Q: What does hybrid DFT (HSE06) give for Li<sub>2</sub>SnCl<sub>6</sub> in P-31m?
A: The calculated electronic band gap of a single layer is 4.79 eV.

Q: What does hybrid DFT (HSE06) give for CdGa<sub>2</sub>I<sub>6</sub> in R3?
A: The calculated electronic band gap of a single layer is 2.90 eV.

Task: estimate the r2SCAN+rVV10 result for C<sub>10</sub>H<sub>11</sub>NO<sub>8</sub>Zn in P2<sub>1</sub>.
Answer: calculated electronic band gap of a single layer 2.45 eV and calculated lowest single-layer direct bandgap 2.51 eV

Q: What does hybrid DFT (HSE06) give for MgCo<sub>5</sub>MnO<sub>12</sub> in P1?
A: The calculated electronic band gap of a single layer is 2.65 eV.

Task: estimate the r2SCAN+rVV10 result for Mn2TeSe3 in P-3m1.
Answer: calculated electronic band gap of a single layer 0.00 eV

Q: What does hybrid DFT (HSE06) give for YH2Cl in R-3m?
A: The calculated electronic band gap of a single layer is 2.52 eV.

Task: estimate the r2SCAN+rVV10 result for Ti4CTe5 in C2/m.
Answer: calculated electronic band gap of a single layer 0.00 eV

Task: estimate the hybrid DFT (HSE06) result for Ge<sub>2</sub>Sb<sub>2</sub>Te<sub>5</sub> in P-3m1.
Answer: calculated electronic band gap of a single layer 1.01 eV

Q: What does r2SCAN+rVV10 give for P2TeSe6 in R3?
A: The calculated electronic band gap of a single layer is 1.71 eV, the calculated lowest single-layer direct bandgap is 1.84 eV and the calculated monolayer bandgap with SOC is 1.49 eV.

Task: estimate the hybrid DFT (HSE06) result for Pb<sub>2</sub>CdO<sub>2</sub>Cl<sub>2</sub> in C2/m.
Answer: calculated electronic band gap of a single layer 4.22 eV

Task: estimate the hybrid DFT (HSE06) result for C4H5CdClN2O3 in No. 14.
Answer: calculated electronic band gap of a single layer 5.51 eV

Task: estimate the r2SCAN+rVV10 result for MoSe<sub>2</sub> in P-6m2.
Answer: calculated electronic band gap of a single layer 1.57 eV

Task: estimate the r2SCAN+U+rVV10 result for CsCrH<sub>2</sub>F<sub>6</sub> in C2/c.
Answer: calculated electronic band gap of a single layer 3.60 eV and calculated monolayer minimum same-spin direct bandgap 3.61 eV

Task: estimate the r2SCAN+rVV10 result for ZrSn2F8 in C2/m.
Answer: calculated electronic band gap of a single layer 4.77 eV, calculated lowest single-layer direct bandgap 4.85 eV and calculated monolayer bandgap with SOC 4.75 eV

Q: What does r2SCAN+rVV10 give for InSeCl in P2<sub>1</sub>/c?
A: The calculated electronic band gap of a single layer is 2.87 eV and the calculated lowest single-layer direct bandgap is 2.94 eV.

Task: estimate the hybrid DFT (HSE06) result for YBiBr<sub>6</sub> in C2.
Answer: calculated electronic band gap of a single layer 4.61 eV